When MgVO3 (Cmcm) (+1.6% biaxial strain in the (100) plane) is calculated with PBEsol+DMFT, the max. long-lived d moment (PM state) is 1.016 Bohr magnetons and the max. instantaneous d moment is 1.586 Bohr magnetons.
We ran PBEsol+DMFT on rhombohedral Sr8Ir4CoPd3 (R3m) and found that its max. long-lived d moment (PM state) is 1.252 Bohr magnetons, its max. instantaneous d moment is 1.684 Bohr magnetons and its QP mass enhancement is 2.443.
When tetragonal Al2Ni (I4_1/amd) is calculated with PBEsol+DMFT, the max. long-lived d moment (PM state) is 0.035 Bohr magnetons, the max. instantaneous d moment is 0.934 Bohr magnetons and the QP mass enhancement is 1.081.
We ran PBEsol+DMFT on KMnCl3 (Pm-3m) (at 2 GPa) and found that its max. long-lived d moment (PM state) is 4.834 Bohr magnetons and its max. instantaneous d moment is 4.850 Bohr magnetons.